Formula; Symmetry; Case; Method; Remark; Result
Ca3SnTe4; P4/mmm; -; r²SCAN and r²SCAN+rVV10; -; "electronic permittivity 12.2; refractive index 3.50; birefringence 1.027; reflectance below the gap 0.308; electronic polarisability 48.3 Å³ per formula unit; highest polar longitudinal frequency 210 cm-1"
VPbO₃Cl; Pnma; -; r²SCAN+rVV10; -; "rms displacement along one axis at 0 K (Pb) 0.040 Å; rms displacement along one axis at 0 K (V) 0.041 Å; rms displacement along one axis at 0 K (O) 0.062 Å; rms displacement along one axis at 0 K (Cl) 0.057 Å"
Ca(SCN)₂·2H₂O; Pnma; hole-type charge carriers; r²SCAN with spin–orbit coupling; -; "Seebeck coefficient at 600 K (doping 1e+18 per cm³) 770 μV/K; Seebeck coefficient at 600 K (doping 1e+19 per cm³) 571 μV/K; Seebeck coefficient at 600 K (doping 1e+20 per cm³) 373 μV/K; Seebeck coefficient at 600 K (doping 1e+21 per cm³) 175 μV/K"
InTmBa₂Se₅; Cmc2₁; at 300 K; r²SCAN+rVV10; -; "frequency below which heat is carried in 100 nm grains (50%) 43 cm-1; frequency below which heat is carried in 100 nm grains (90%) 104 cm-1"
TiPb₂O₄; Pnma; -; r2SCAN; has imaginary modes; "electronic permittivity 4.80; refractive index 2.19; birefringence 0.108; reflectance below the gap 0.139; electronic polarisability 16.6 Å³ per formula unit; highest polar longitudinal frequency 757 cm-1"
CaMgS2; R-3m; holes; HSE06 with spin–orbit coupling; -; highest power factor over relaxation time (with a coefficient of at least 100 microvolt per K, 300 K) 6.9 ×10¹⁰ W/(m K² s)
Ru₂LaGe₂; I4/mmm; -; r2SCAN; -; "electron phonon coupling lambda 0.25; three lowest branches share of lambda 34 %; superconducting temperature 0.00 K; superconducting temperature anisotropic 0.00 K; Sommerfeld coefficient with phonon enhancement 5.5 mJ/(K² mol of formula units); states of both spins at Fermi level 0.37 per eV per atom"
Co₂B₂O₅ (cobalt pyroborate); P1̄; at 300 K; r²SCAN+U; -; "frequency below which heat is carried (50%) 64 cm-1; frequency below which heat is carried (90%) 174 cm-1"